Simulation summary

Crystal & System & Method & Remark & Result \\
\hline
a-SiO2 with an OH site density of 4.1 sites/nm² & MoCl5 adsorbed on a full inhibitor layer of butyl(dimethylamino)dimethylsilane (bound by SiMe2(nBu)(NMe2) + H* → SiC6H15* + C2H7N; 2.1 per nm²), lateral cell area 1.45 nm², under 10 Pa of gas & transition-state theory on r2SCAN+rVV10 & not checked against measurements; one patch of a glass that a learned potential made; the slab has a lower form; with estimated vibrations & log10(equilibrium coverage) of the molecularly adsorbed species at 400 °C, as a fraction of sites and with reactions neglected -8.5 \\
a-Si3N4 slab terminated by NH2 (4.3 nm⁻²) and NH (4.3 nm⁻²) & Hf(NO3)4 adsorbed on a full inhibitor layer of acetylacetone (enol) (bound by Hacac + NH2* → C5H7O2* + NH3; 3.4 per nm²), lateral cell area 1.16 nm², under 10 Pa of gas & transition-state theory on HSE06-D3(BJ)//r2SCAN+rVV10 & not checked against measurements; one patch of a glass that a learned potential made; the slab has a lower form; with estimated vibrations & log10(equilibrium coverage) of the molecularly adsorbed species at 250 °C, as a fraction of sites and with reactions neglected -2.8 \\
W (110), bare & MoCl5 adsorbed on a full inhibitor layer of hexafluoroacetylacetone (enol) (bound by Hhfac → C5HO2F6* + ½ H2; 2.0 per nm²), lateral cell area 1.48 nm², under 10 Pa of gas & transition-state theory on rev-vdW-DF2//r2SCAN+rVV10 & not checked against measurements; with estimated vibrations & log10(equilibrium coverage) of the molecularly adsorbed species at 400 °C, as a fraction of sites and with reactions neglected 0.0 \\
Ru (0001), bare & tetrakis(tert-butoxo)hafnium adsorbed on a full inhibitor layer of bis(dimethylamino)dimethylsilane (bound by SiMe2(NMe2)2 → SiC6H17N2* + ½ H2; 1.9 per nm²), less one molecule per cell,, lateral cell area 1.57 nm², under 10 Pa of gas & transition-state theory on r2SCAN+rVV10 & not checked against measurements; with estimated vibrations & log10(equilibrium coverage) of the molecularly adsorbed species at 250 °C, as a fraction of sites and with reactions neglected -4.1 \\